First-principles data

Compound; Symmetry; Method; Mixing enthalpy with respect to Fm-3m NpSb and Fm-3m YSb [meV/atom]; Poisson's ratio νH in the Hill approximation
YNp3Sb4; Pm-3m, no. 221; PBEsol; 0.303; 0.320